DFT results

We ran r²SCAN on GaAlAs2 (P-4m2) with Be on 6.25% of the Ga sites (6.8×10²⁰ cm⁻³) (ordered alloy, periodic array of neutral dopants, at the undoped r2SCAN lattice, no spin-orbit coupling) (remark: not checked against measurements) and found that its Fermi velocity relative to that of the undoped band, corrected for supercell zone folding is 0.99, its unfolded spectral weight at the Fermi level is 99 %, its Be-derived fraction of the band at the Fermi level E<sub>F</sub> is 0.8 % and its band weight on replaced host atom (undoped, at FS) is 0.9 %.
When Au on Ti's site in TiSi2 (Cmcm) is calculated with RPBE on r²SCAN geometries (remark: not checked against measurements), the dissolution energy of Au with elemental bulk Au and Ti as reference states is 4.14 eV.
When the gas-phase oxidative addition MoHCp(CO)2 + CH4 → MoH2(CH3)Cp(CO)2 is calculated with transition-state theory with Eckart tunneling on PBE0-D3(BJ)//ωB97X-D3(BJ) (remark: the same calculation in ωB97M-V missed its lab check on rates; may be far slower at low pressure), the common logarithm of the high-pressure limiting rate coefficient in cm³ molecule⁻¹ s⁻¹ at 100 °C is -13.8, the common logarithm of the high-pressure limiting rate coefficient in cm³ molecule⁻¹ s⁻¹ at 200 °C is -13.7, the common logarithm of the high-pressure limiting rate coefficient in cm³ molecule⁻¹ s⁻¹ at 300 °C is -13.6 and the common logarithm of the high-pressure limiting rate coefficient in cm³ molecule⁻¹ s⁻¹ at 400 °C is -13.5.
We ran rev-vdW-DF2 on the reaction Hf(CH3O)(MeCp)2* → Hf(CH3O)(MeCp)* + (MeCp)* on Si-terminated HfSi(210) (axes b < c < a) (remark: this method missed its lab check; DFT didn't follow the whole path) and found that its forward barrier E<sub>a</sub>,fwd, referenced to the adsorbed reactant is 0.64 eV.
When Al(N(CH<sub>3</sub>)<sub>2</sub>)I* ⟶ AlI* + N(CH<sub>3</sub>)<sub>2</sub>* over the Al termination of D023-type ZrAl<sub>3</sub>(110) is calculated with harmonic transition-state theory on RPBE//rev-vdW-DF2, the log10 of the forward rate constant in s⁻¹ at 200 °C is 5.2, the log10 of the forward rate constant in s⁻¹ at 300 °C is 6.6, the log10 of the forward rate constant in s⁻¹ at 400 °C is 7.7 and the 300 °C reverse rate constant per site at unit coverages, log10(k/s⁻¹) is 7.0.
When diffusion of interstitial iron in tetragonal hafnium(IV) silicate (HfSiO<sub>4</sub>) (I4<sub>1</sub>/amd) (path: the lowest for long-range travel along one line, charge +3) is calculated with HSE (remark: the supercell may bias an open shell's anisotropy; not checked against measurements), the ΔP<sub>min</sub>, lowest principal value of the transition-state elastic dipole tensor less the orientational average of the ground-state one (P > 0 for expansion) is -2.4 eV, the middle eigenvalue of ΔP = P<sub>saddle</sub> − ⟨P<sub>ground</sub> state⟩, with ⟨ ⟩ the average over orientations (positive for lattice expansion) is 1.5 eV and the largest principal value of the saddle-point elastic dipole tensor relative to the orientationally averaged ground-state dipole tensor (positive for lattice expansion) is 3.9 eV.
When diffusion of interstitial indium in hexagonal titanium diboride (TiB<sub>2</sub>) (P6/mmm) is calculated with r²SCAN (remark: not checked against measurements), the migration barrier within the (001) plane is 3.56 eV, the upper bound on the migration barrier for three-dimensional diffusion is 3.91 eV, the relative energy of the true interstitial configuration, referenced to the most stable configuration with the atom on a host site is 3.25 eV and the interstitial migration energy E<sub>m</sub> along a path that never takes a substitutional site is 0.31 eV.
We ran HSE06 ΔSCF on r²SCAN+rVV10 geometries on a Si atom (in C3H9O4Si; bonded to 2 O and C, and to O of the surface) of the adsorbed product of the step O-SiHMe(OEt)* + O3 → O-SiMe(OEt)(OOOH)* (earlier: SiHMe(OEt)2 binds at O-H and loses OEt as EtOH) on α-cristobalite SiO<sub>2</sub>(101) slab with single (Q3) silanols at a coverage of 4.9 nm⁻² (adsorbed at an areal density of 0.61/nm²) (remark: its lab check passed, but had no case like this; the product may have lower forms) and found that its Si 2p3/2 binding energy (referenced to the vacuum level of the adsorbate-free surface, calibrated to one measured line) is 108.22 eV and its XPS chemical shift of Si 2p3/2 from the substrate component is -0.47 eV.
When one Mo adatom on 0.25 ML I/Cu(111) is calculated with r²SCAN+rVV10 (remark: the added element's arrangement is assumed), the minimum adatom–Cu distance at the TS of the lowest-barrier hop is 2.56 Å, the transition-state height above the clean surface's topmost atom, for the lowest-barrier hop is -0.13 Å, the q<sub>Bader</sub> at the saddle point of the easiest hop is 0.72 e and the adatom local spin magnetic moment, magnitude, by Hirshfeld analysis at the saddle of the minimum-barrier hop is 3.42 μB.
We ran GGA-PBEsol on the (3 -1 1) surface of Pt (Fm-3m) (unreconstructed, vicinal to (100)) (remark: not checked against measurements) and found that its surface energy σ is 2.20 J m⁻².
When a Ge dangling bond with three Ge back-bonds in the near-interface region of Ge(001) covered by HfO<sub>2</sub> (0.7 Å into the Ge from interface 2, the lower (001) face of Ge against HfO2, total charge 0, reaction: Ge-H + HF → Ge-F + H2) is calculated with r²SCAN + harmonic transition-state theory (remark: one path at one site in one model; an end point may not be fully relaxed; more than one step, with one saddle converged; HSE06 and r2SCAN have different tops; only H's modes are counted; no tunnelling; not checked against measurements), the k<sub>H</sub>/k<sub>D</sub> for the reverse reaction at 125 °C is 1.8 and the k<sub>H</sub>/k<sub>D</sub> for the reverse reaction at 400 °C is 1.8.
We ran HISS on a Ga-site vacancy close to the interface of SiO<sub>2</sub> on the polar Al<sub>0.25</sub>Ga<sub>0.75</sub>N faces (5.8 Å into the Al0.25Ga0.75N from interface 1, the metal face, (0001), of Al0.25Ga0.75N against SiO2, at a site bonded to 4 N, Fermi level at the VBM of Al0.25Ga0.75N, against α-Ga) (remark: one site in one model; a broken-symmetry spin state; a hybrid's energy for a metal is a doubtful reference; not checked against measurements) and found that its formation energy of the defect with charge q = +1 is 6.58 eV and its formation energy of the defect with charge q = 0 is 7.55 eV.
We ran RPBE on Bi at the Σ13 (510)[001] symmetric tilt grain boundary in bcc Mo (0.76 nm² per solute atom) (remark: the same calculation in r2SCAN missed its lab check) and found that its E<sub>seg</sub> at the most favorable segregation site, relative to a substitutional site in bulk Mo (negative if bound) is -1.90 eV.
We ran RPBE ΔSCF on r²SCAN+rVV10 geometries on a surface Si atom (bonded to 6 Ni and Si, and to Hf of the adsorbate; 1.4 Å below the adsorbate-free surface's top heavy atom) beside intact adsorbed HfI4 on bare Pnma-NiSi(010) (shortest cell edge along b) (adsorbed at an areal density of 0.89/nm²) (remark: its lab check passed, but had no case like this; the thin slab distorts; the surface is metastable, as it has a lower form; partly dissociated, with a bond stretched by over 18%; at best metastable, as a reacted form is lower) and found that its E<sub>B</sub>(Si 2p3/2) (E<sub>F</sub> = 0, calibrated to one experimental line) is 99.67 eV and its XPS chemical shift of Si 2p3/2 from the substrate component is -0.01 eV.
When an O-vacancy–F complex near the interface of SiO<sub>2</sub> on the basal polar faces of 4H-SiC (5.0 Å into the a-SiO<sub>2</sub> from interface 1, (0001) Si face of 4H-SiC in contact with SiO<sub>2</sub>) is calculated with HISS (remark: one site in one model; one charge is only metastable; the same calculation in HSE06 missed its lab check), the thermodynamic transition level ε(0/-1) relative to the 4H-SiC valence band maximum is 3.78 eV.
We ran r²SCAN on an O atom (bonded to 3 In at 2.07 to 2.31 Å) in amorphous InGaZnO_x (In/Ga/Zn molar ratio 10/1/1) (pristine, quenched model 7) (remark: such values missed their lab check; a learned potential made the glass) and found that its C_Q (e²qQ/h) of ¹⁷O is 4.57 MHz and its EFG tensor asymmetry is 0.02.
We ran PBE0-D3(BJ)//ωB97X-D3(BJ) on the gas-phase dissociative ionization e⁻ + ZrCl3(SMe) → ZrCl3 + SMe⁺ (rearranged) + 2 e⁻ (remark: not checked against measurements) and found that its reaction threshold energy from thermochemistry at 0 K is 11.54 eV.
We ran r²SCAN+rVV10//rev-vdW-DF2 on CHOH on Hf/N-terminated HfN(100) (remark: the same calculation in rev-vdW-DF2 missed its lab check) and found that its E<sub>form</sub> (ref. CH<sub>4</sub>(g), H<sub>2</sub>O(g), H<sub>2</sub>(g)) is 1.84 eV.
When the carbon interstitial in monoclinic zirconium(IV) oxide (P2<sub>1</sub>/c) (total magnetic moment 0 μB for q = +4 and 1 μB for q = +3, metastable configuration at q = +4) is calculated with HISS (remark: one charge is never the lowest (negative U); the host also self-traps holes; such values missed their lab check), the E<sub>em</sub> for hole capture at q = +3 (vertical, if radiative) is 0.90 eV and the vertical optical transition energy for hole ionization at q = +4 is 5.33 eV.
We ran r²SCAN+rVV10 on In<sub>2</sub>SeTe<sub>2</sub> quintuple layer of α-In<sub>2</sub>Se<sub>3</sub> type (Te-In-Se-In-Te from the top) (relaxed from a polar start, tetrahedral metal below and octahedral metal above) (remark: not checked against measurements) and found that its VB edge position at Γ relative to E<sub>vac</sub> on the upper side is -5.885 eV and its vacuum-aligned CBM at M (top-side vacuum reference) is -4.648 eV.
We ran r²SCAN on amorphous W<sub>64</sub>B<sub>20</sub>N<sub>16</sub> with one W atom replaced by Ga (average over sites) (remark: not checked against measurements; a learned potential made the glass) and found that its site-substitution energy against elemental bulk Ga and W is 0.90 eV.
When Ni(CH<sub>2</sub>CHCH<sub>2</sub>)<sub>2</sub>_ad on the NiAl(110) facet terminated by both Al and Ni and already bearing CH<sub>3</sub>CH(CH<sub>2</sub>)CH<sub>3</sub> at a surface density of 2.1 nm⁻² (simulation cell of 0.94 nm² in the surface plane) is calculated with rev-vdW-DF2, the nearest-neighbor distance from adsorbate Ni to surface Ni is 2.50 Å, the nearest-neighbour Ni_ads–Al_surf distance is 2.52 Å, the nearest-neighbour C_ads–Ni_surf distance is 2.13 Å, the nearest-neighbour C_ads–Al_surf distance is 2.27 Å, the max. Ni-C bond length (adsorbate) is 2.21 Å and the largest C-C bond length inside the adsorbate is 1.49 Å.
We ran HSE on H_i near the a-La<sub>2</sub>O<sub>3</sub>/a-SiO<sub>2</sub> interface (site in a-SiO<sub>2</sub> at 3.5 Å from interface no. 2, bound to 1 O in the +1 state and to 1 Si in the -1 state) (remark: one site in one model; a metastable level; not converged with the cell's size; its depth differs with its charge; this method missed its lab check) and found that its defect level (0/-1) above E<sub>V</sub> of a-La<sub>2</sub>O<sub>3</sub> is 1.00 eV, its (0/-1) charge transition level below the CBM of amorphous La<sub>2</sub>O<sub>3</sub> is 3.72 eV, its defect level (0/-1) above E<sub>V</sub> of a-SiO<sub>2</sub> is 3.20 eV and its (0/-1) charge transition level below the CBM of amorphous SiO<sub>2</sub> is 4.27 eV.
When hexagonal cadmium monosulfide (CdS) (P6<sub>3</sub>mc) (wurtzite, (0001)[1-100] shear, all other stress components relaxed) is calculated with GGA-PBEsol (remark: not checked against measurements), the engineering shear strain γ<sub>m</sub> corresponding to the stress maximum is 28 %.
When the first transition state in the aqueous oxidation of the Si-Ge bond of SiH2-Ge on an edge of a ten-atom cage cut from silicon and capped with H, as on a (100) face, with Si elsewhere (a cluster model of SiGe) by H2O2 (3 further explicit waters, etchant at 1 mol/L, multistep oxidation; at this point: Si-O forms and 2 H transfers) is calculated with ωB97M-V/SMD//B3LYP-D4, the Si–Ge(leaving group) Wiberg bond index is 0.73, the net atomic charge of the silicon centre from intrinsic atomic orbitals is 0.53 e, the IAO-derived partial atomic charge on the Ge being displaced is -0.23 e and the Wiberg bond index (WBI) for the incipient Si–O bond is 0.34.
When the lanthanum-tantalum pair (La<sub>Hf</sub>–Ta<sub>Hf</sub>) in monoclinic hafnium(IV) oxide (P2<sub>1</sub>/c) (charge +1, spin 1/2, about C1 symmetry, nucleus: Hf with 7 O at 2.00 to 2.42 Å, 2.09 Å from the atom with the most spin) is calculated with HSE (remark: the isotropic part lacks core polarization), the ¹⁷⁷Hf Fermi contact hyperfine interaction is -24.9 MHz and the ¹⁷⁷Hf dipolar HFC A<sub>dip</sub> (A∥ = A<sub>iso</sub> + 2A_dip) is -1.03 MHz.
We ran RPBE on one adsorbed Cr atom on an Ti(0001) substrate (remark: the same calculation in r2SCAN+rVV10 missed its lab check on barriers; the search for paths was incomplete) and found that its minimum activation energy for surface diffusion by hopping is 0.010 eV.
We ran r²SCAN on HSE06 geometries on interstitial Mo in α-Al2O3 (R-3c) (charge +1, spin 1/2, about Ci symmetry, nucleus: O with 4 Al at 1.88 to 2.14 Å and 1 Mo at 2.12 Å, 2.12 Å from the atom with the most spin, mean of 2 alike) (remark: in a test radical the isotropic part was over 25% off the all-electron value) and found that its ¹⁷O Fermi contact term is -1.48 MHz and its A<sub>dip</sub>(¹⁷O) (A∥ = A<sub>iso</sub> + 2A_dip) is -3.91 MHz.
We ran r²SCAN+rVV10 on one Ar atom in amorphous Y2Si2O7 (at one cell's lowest site, centred 2.48 Å from the nearest atom of the undisturbed glass, closest contact Ar to O 2.78 Å, at rest) (remark: a learned potential made the glass) and found that its net atomic charge on Ar (Bader) is -0.03 e, its maximum host-atom displacement is 0.36 Å and its glass strain energy is 0.18 eV.
When the etch step *Al + *NH2 + HCl(g) → *Al-Cl + NH3(g) (HCl turning NH2 into NH3; once the site has reacted with 1 HCl) on AlN(10-10) surface with one NH<sub>2</sub> on every surface Al atom and one H on every surface N atom (periodic slab with a lateral area of 0.93 nm²) is calculated with rev-vdW-DF2//r²SCAN+rVV10 (remark: not checked against measurements; includes the relief of any strain from the step before), the overall reaction energy (isolated reactants to isolated products) is 0.67 eV and the reaction energy from separated reactants to adsorbed products is 2.60 eV.
We ran DD-PBE0 on HSE06 geometries on P on In's site next to P on In's site in zinc-blende InP (F-43m) (charge -1, spin 1/2, about C1 symmetry, nucleus: In with 4 P at 2.55 to 2.58 Å, 4.41 Å from the atom with the most spin) (remark: this charge is never the stable one) and found that its Voronoi spin population of the atom is 0.029 electrons.
We ran PBEsol on HSE06 geometries on Hf on In's site next to Li on Zn's site in InGaZnO4 (P2/m) (Ga and Zn ordered in rows, charge +1, spin 1/2, on the In site with 6 O at a mean 2.19 Å, about C1 symmetry, nucleus: O with 2 Ga at 1.97 Å and 1 Li at 2.14 Å, with the most spin) and found that its ¹⁷O Fermi contact term is -19.8 MHz, its A<sub>dip</sub>(¹⁷O) (A∥ = A<sub>iso</sub> + 2A_dip) is -67.9 MHz, its electric quadrupole interaction constant eQV_zz/h of O-17 is -4.31 MHz and its Voronoi spin population of the atom is 0.452 electrons.